{"compound": "Li5Cu2O4(O2)2", "space_group": "Amm2", "method": "GGA-PBE", "average volume per atom [Å3/atom]": 9.7}
{"compound": "MoBr2Cl", "space_group": "Cmc2_1", "method": "r2SCAN+rVV10", "average volume per atom [Å3/atom]": 25.4}
{"compound": "YMnPO", "space_group": "R-3m", "method": "r2SCAN meta-GGA", "average volume per atom [Å3/atom]": 16.6}
{"compound": "Cs2CuInBr6", "space_group": "Fm-3m", "method": "r2SCAN+rVV10", "average volume per atom [Å3/atom]": 30.7}